First-principles data

rSCAN run on CInNTi in P4/mmm, tetragonal finished: average DOS within approximately ±0.2 eV of the Fermi level = 0.286 states/eV per atom, mean carrier speed at the Fermi energy = 5.467 10⁵ m/s
DFT (r2SCAN) run on TiTaNb2Ru4 in Amm2, at 6 GPa finished: average DOS within approximately ±0.2 eV of the Fermi level = 0.863 states/eV per atom
LDA (VWN) run on Ti3Zn in Pmm2 finished: average DOS within approximately ±0.2 eV of the Fermi level = 1.063 states/eV per atom, mean carrier speed at the Fermi energy = 1.533 10⁵ m/s
DFT (PBEsol) run on Cr3MnSe4 in P2/m, monoclinic, under uniaxial strain of +3.6% in the [100] direction finished: average DOS within approximately ±0.2 eV of the Fermi level = 0.692 states/eV per atom, spin polarization around the Fermi energy = -14.27 %, largest local magnetic moment (spin contribution) = 3.489 Bohr magnetons, strain energy E_s = 6.282 meV/atom, tension-positive uniaxial stress = 3.629 GPa
DFT (r2SCAN) run on BiSe2TaTe2 in P3m1, trigonal finished: average DOS within approximately ±0.2 eV of the Fermi level = 0.681 states/eV per atom
DFT (r2SCAN) run on LaPtZnGa in R3m finished: average DOS within approximately ±0.2 eV of the Fermi level = 0.584 states/eV per atom, mean carrier speed at the Fermi energy = 4.106 10⁵ m/s
DFT (r2SCAN) run on hcp manganese in P6_3/mmc, hexagonal finished: average DOS within approximately ±0.2 eV of the Fermi level = 1.255 states/eV per atom
DFT (PBE) run on BPbSc3 in Pm-3m, cubic, +1.5% shear, axes [110] and [001] finished: average DOS within approximately ±0.2 eV of the Fermi level = 0.275 states/eV per atom, strain energy E_s = 0.849 meV/atom, shear stress = 0.881 GPa